First-principles data

## CaPdPtGe2 [P4/nmm]
PBEsol+DMFT results
highest long-lived on-site d-electron moment in the paramagnetic (PM) phase: 0.025 Bohr magnetons
maximum short-time (τ = 0) d-shell moment: 0.712 Bohr magnetons
mass enhancement factor: 1.006

## HfPdAgIn [F-43m]
DFT-r2SCAN results
a: 6.626 Å